Simulation summary

HISS run on O vacancy near the amorphous ZrO2/amorphous Al2O3 interface, a-Al2O3 side, 0.9 Å from interface 1, local coordination 2 Al + 1 Zr (remark: one site in one model; includes a wider rearrangement of the stack; not converged with the cell's size; a lower structure may be missing; the same calculation in HSE06 missed its lab check) finished: Et − Ev (+2/0), a-ZrO2 = 4.79 eV